First-principles data

Mo3Si (space group Pm-3n), B trapped at a vacancy of Mo, B next to 2 Si and 6 Mo
functional: RPBE on rescaled r2SCAN geometries
remark: not checked against measurements
binding energy Eb between the vacancy and the B interstitial (zero-point vibrations omitted, positive if binding is favourable): 3.07 eV
vacancy trap binding energy for the boron interstitial (attraction positive, r2SCAN ZPVE included): 3.12 eV

WC (tungsten carbide) (space group No. 187), boron trapped by the tungsten vacancy, nearest neighbors of B: 2 C
functional: r2SCAN
remark: not checked against measurements
binding energy Eb between the vacancy and the B interstitial (zero-point vibrations omitted, positive if binding is favourable): 1.85 eV
vacancy trapping energy of interstitial boron with zero-point correction (positive when trapping is favorable): 1.87 eV